Simulation summary

We ran HSE06 on the Co(Zr) defect in monoclinic O2Zr (charge 0, spin 5/2, about C1 symmetry, nucleus: O with 1 Co at 1.84 Å and 2 Zr at 2.11 to 2.18 Å, 1.84 Å from the atom with the most spin) and found that its isotropic part of the ¹⁷O hyperfine tensor is -17.3 MHz, its A_dip(¹⁷O) (A∥ = A_iso + 2A_dip) is 3.39 MHz, its ¹⁷O nuclear quadrupole coupling e²Qq/h is -1.81 MHz, its asymmetry parameter η is 0.87, its Voronoi atomic spin population ρ is 0.311 electrons and its integrated s spin density inside the atomic PAW sphere is 0.012 electrons.
When Sn_3 cluster on the bare TiSi2(001) surface of the C54 phase is calculated with r2SCAN+rVV10 (remark: the thin slab distorts; the surface is metastable, as it has a lower form; this method missed its lab check; reactions weren't searched for, so a lower one may exist), the energy of the surface-bond-breaking configuration relative to the lowest-energy intact configuration is -0.11 eV.
We ran HSE06 on the Bi(Si) defect in beta-N4Si3 (charge 0, spin 1/2, about Cs symmetry, nucleus: Si with 4 N at 1.69 to 1.76 Å, 1.69 Å from the atom with the most spin, mean of 2 alike) (remark: this charge is never the stable one; the isotropic part lacks core polarization) and found that its smallest-magnitude principal value of the ²⁹Si hyperfine tensor is 7.17 MHz, its intermediate-magnitude principal value of the ²⁹Si hyperfine tensor is 9.67 MHz and its ²⁹Si A-tensor eigenvalue of greatest magnitude is 10.3 MHz.
When chlorine substituting for oxygen in amorphous indium gallium zinc oxide (In:Ga:Zn = 1:2:1) is calculated with HSE06 (remark: a learned potential made the glass; not checked against measurements; a lower hop is often missed; one hop doesn't show how mobile it is), the σ_site of the lowest single-jump barrier for Cl migration, charge +1 is 0.29 eV.
When an additional Cl atom in a-Mo2C (in one cell, at the most stable site, with nearby atoms Mo 2.34, Mo 2.41, Mo 2.44, Mo 2.54, Mo 2.70, Mo 2.95, Mo 2.99 Å away, without zero-point energy) is calculated with r2SCAN (remark: not checked against measurements; the glass itself settled at a site, which makes this unsure; a most stable site has a host atom moved to another place, and a lower one may have been missed; a learned potential made the glass), the solution energy per atom at the most stable site relative to Cl2 gas is 1.15 eV.
When the 108 O atoms in amorphous In-Ga oxide (In:Ga = 1:1) (defect-free, quenched sample 7) is calculated with r2SCAN (remark: not checked against measurements; a learned potential made the glass), the std dev of initial-state ΔBE(O 1s) over atomic sites is 0.37 eV, the minimum minus mean O 1s binding energy in the initial-state approximation is -0.90 eV and the max. initial-state O 1s BE shift (vs. the mean of these O atoms) is 1.08 eV.
We ran r2SCAN on O trapped at a vacancy of Ni in NiSi (space group Pnma) (O next to 3 Si) and found that its lowest of the three local vibrational mode energies of O (host atoms fixed) is 46 meV, its O vibrational energy ħω (middle of three modes, frozen host lattice) is 60 meV and its highest vibrational mode energy ħω of O (host atoms fixed) is 71 meV.
We ran HSE06 on the Sr(Hf) defect in 1T-HfS2 (space group P-3m1, no. 164) (μi = μi(pure element) for every species) (remark: a hybrid suits this metal reservoir poorly; not checked against measurements) and found that its defect formation energy E^f for a mid-gap Fermi level is 3.28 eV, its stable charge state q at midgap EF is -2 e, its E_f(q = +2, EF = E_VBM) is 2.27 eV, its E_f(q = 0, EF = E_VBM) is 3.47 eV and its E_f(q = -2, EF = E_VBM) is 5.14 eV.
When a free-standing (101) film of 6 cation layers cut from tetragonal (P42/nmc) ZrO2 (indexed on a 3.6 × 3.6 × 5.2 Å cell, with 2 H2O taken up on each face, doped with 1 Si for Zr per 45 Å² cell, dopants in the second cation layer) is calculated with PBEsol on r2SCAN+rVV10 geometries (remark: not checked against measurements; sensitive to the arrangement of H), the E_vac offset change vs. undoped film (dopant-side face − far face) is 0.28 eV.
We ran r2SCAN on (Ca, Ge)-codoped w-GaN with Ca on 12.5% and Ge on 12.5% of cation sites (0 GPa, one Ga36Ca6Ge6N48 quasirandom supercell, spatially uniform +P to −P switching through P6_3/mmc) (remark: the same calculation in r2SCAN+rVV10 missed its lab check; real films switch at far lower fields) and found that its intrinsic switching field from the maximum slope of the energy path, forward is 40.6 MV/cm and its intrinsic coercive field for backward switching, from the steepest slope of the energy path is 40.3 MV/cm.
When the Be(B)-H(i) complex in zinc-blende BN (charge -1, spin 1/2, about C3v symmetry, nucleus: H with 1 Be at 1.49 Å and 3 B at 1.62 Å, part of the defect and with the most spin) is calculated with HSE06 (remark: this charge is never the stable one), the A_iso(¹H) is 1280 MHz, the ¹H anisotropic hyperfine constant b (A∥ = a + 2b) is 1.47 MHz, the Voronoi atomic spin population ρ is 0.478 electrons, the integrated s spin density inside the atomic PAW sphere is 0.319 electrons and the p contribution to the site's PAW-sphere spin magnetisation is 0.003 electrons.
We ran r2SCAN molecular dynamics on the recoil ejection of Hf from the surface of bare monoclinic HfO2(-111) (kick along the outward normal to the Hf atom, which has 6 Hf-O bonds to the surface and lies 0.91 Å below the highest atom, 1.31 nm² cell at 0 K, one trajectory after a recoil of 17.38 eV, the departing fragment being the kicked atoms with any ligands that hung on them, less any that have broken away) and found that its magnetic moment within the departing fragment's atomic spheres at 13.65 fs is 0.00 μB, its magnetic moment within the departing fragment's atomic spheres at 25.26 fs is 0.00 μB, its magnetic moment within the departing fragment's atomic spheres at 41.1 fs is 0.00 μB, its magnetic moment within the departing fragment's atomic spheres at 58.99 fs is 0.00 μB, its magnetic moment within the departing fragment's atomic spheres at 78.66 fs is 0.00 μB and its magnetic moment within the departing fragment's atomic spheres at 108.3 fs is 0.00 μB.
When the second transition state in the aqueous cleavage of the Si-Ge bond of Si(GeH3)(OH)2-GeH3 (a cluster model of SiGe) by OH⁻ (2 further explicit waters, etchant at 1 mol/L, associative path; at this point: Si-Ge breaks) is calculated with ωB97M-V/SMD//B3LYP-D4, the WBI(Si–Ge_leaving) is 0.36, the partial charge on the central Si from IAO population analysis is 1.44 e and the IAO atomic charge on the departing Ge atom is -0.26 e.
When the CoCl2* + SiCl3* → CoCl* + SiCl4* step on the (110) surface of CoSi2 with mixed Co/Si termination is calculated with r2SCAN+rVV10//rev-vdW-DF2 (remark: this method puts whole depositions too far uphill), the ΔE_rxn (species adsorbed separately) is 0.09 eV.
When CSi (0001) (space group P63mc, no. 186) (wurtzite, 20.2 Å slab relaxed in a 1×1 surface cell, cleaved between planes 1.90 Å apart, C-terminated face (opposite face Si-terminated), Si atom 0.43 Å below the outermost atom) is calculated with r2SCAN (remark: may depend on the slab's thickness), the vertical shift from the bulk lattice site (positive towards the vacuum) is 0.04 angstrom, the displacement parallel to the surface from the ideal bulk site is 0.00 angstrom, the Bader charge is 2.80 e, the minimum Si-C distance is 1.826 angstrom and the local magnetic moment is 0.04 μB.
We ran r2SCAN on an O atom (bonded to 3 Ga; 3.11 Å from the defect) at interstitial H (charge +1; as a hydroxyl; nearest metals Ga at 2.3 Å, Ga at 2.3 Å, Ga at 2.5 Å, Ga at 2.5 Å and Ga at 3.1 Å) in am-Ga2O3 (remark: not checked against measurements; a learned potential made the glass; without the cell's charged background, about 0.2 eV higher per unit of positive charge; with the core hole its sign may differ) and found that its initial-state contribution to the O 1s binding energy shift from the average over O atoms in the defect-free film is 0.43 eV and its defect-induced initial-state shift in the O 1s binding energy of the same atom is 0.06 eV.
We ran r2SCAN+rVV10 on rescaled r2SCAN geometries on the bound B–vacancy pair, with the vacancy on the N site, in MoN (molybdenum nitride) (space group Pnma, no. 62) (B coordinated by 6 Mo) (remark: not checked against measurements) and found that its binding energy Eb between the vacancy and the B interstitial (zero-point vibrations omitted, positive if binding is favourable) is 4.45 eV and its trapping energy of interstitial boron at the vacancy (positive if trapping is favourable, including r2SCAN zero-point energy) is 4.47 eV.
When cleavage along a (100) plane doped with Te at Cu sites in Cu (space group Fm-3m, no. 225) (Te areal density 3.92 nm⁻², i.e. 1 per 4 in-plane primitive cells, uncharged cell, interlayer spacing 1.79 Å at the cut) is calculated with PBEsol on rescaled r2SCAN geometries (remark: not checked against measurements), the change in unrelaxed cleavage energy per Te atom with respect to the pristine crystal is -1.67 eV, the maximum traction under rigid separation (estimated at the r2SCAN peak-traction opening) is 17.9 GPa and the peak traction change Δσ_max/σ_max,0 relative to the pure crystal (estimated at the r²SCAN peak opening) is -28.2 %.
When the aqueous cleavage of the Si-O bond of Si(OH)-O at a corner of the cube Si8O12, whose other corners bear H (a cluster model of SiO2) by HF with H3O⁺ (associative route in 1 M pre-associated etchant with 3 extra explicit solvent waters, an alternative to the lowest-lying route located) is calculated with PBE0-D3(BJ)/SMD//B3LYP-D4 (remark: this method missed its lab check), the Gibbs free energy barrier at 25 °C (largest rise from the reactants or any preceding minimum) is 79.4 kJ/mol.
We ran r2SCAN+rVV10 on the etch step (*Si)2(*SiH)SiCl + Cl(g) → (*Si)(*SiH)SiCl2 + *Si• (Cl• breaking the Si-Si back bond) on Si(100)-(2×1) slab fully H-capped at the dimers, one H per dimer atom (surface unit cell of 1.18 nm²) (remark: this method missed its lab check on barriers; no saddle was found; semilocal DFT tends to lower or remove radicals' barriers) and found that its activation energy from the initial state is 0.00 eV.
When the homogeneous gas reaction in which Ru(CH2CHCH2)2 oxidatively adds CH4 to afford RuH(CH2CHCH2)2(CH3) is calculated with transition-state theory with Eckart tunneling on PBE0-D3(BJ)//ωB97X-D3(BJ) (remark: the same calculation in ωB97M-V missed its lab check on rates; may be far slower at low pressure), the log10 k at 100 °C (high-pressure limit, k in cm³ molecule⁻¹ s⁻¹) is -16.8, the log10 k at 200 °C (high-pressure limit, k in cm³ molecule⁻¹ s⁻¹) is -16.0, the log10 k at 300 °C (high-pressure limit, k in cm³ molecule⁻¹ s⁻¹) is -15.5 and the log10 k at 400 °C (high-pressure limit, k in cm³ molecule⁻¹ s⁻¹) is -15.1.
When the band of the bend of OH bonded to Si (the highest in wavenumber of 3 such; one mode per cell) at the reacting site before the step O-H* + Si(nPr)(OMe)3 → O-Si(OMe)3* + C3H8 on amorphous SiO2 with a surface OH density of 4.1 nm⁻² (1.5 nm² supercell) is calculated with r2SCAN+rVV10 (remark: not checked against measurements; one small patch, and a learned potential made the glass), the infrared intensity I⊥ (per cell, field perpendicular to the surface plane) is 29 km/mol.
We ran ωB97M-V/SMD//B3LYP-D4 on the third transition state in the aqueous cleavage of the Si-O bond of Si(OH)3-OPO(OH)2 (a cluster model of phosphosilicate glass) by H2F3⁻ (3 further explicit waters, etchant at 1 mol/L, associative path; at this point: Si-O breaks and H transfer) and found that its WBI(Si–O_leaving) is 0.08, its partial charge on the central Si from IAO population analysis is 1.99 e and its IAO atomic charge on the departing O atom is -0.99 e.
When the Os(Al) defect in AlN (aluminum nitride) (charge -2, spin 3/2, about C3v symmetry, nucleus: Os with 4 N at 2.10 to 2.21 Å, part of the defect and with the most spin) is calculated with PBEsol on HSE06 geometries (remark: transition-metal guests' couplings missed their lab check; the orbital term is left out, and may be large; the isotropic part lacks core polarization), the ¹⁸⁹Os hyperfine anisotropy (A∥ − A_iso)/2 is 9.46 MHz.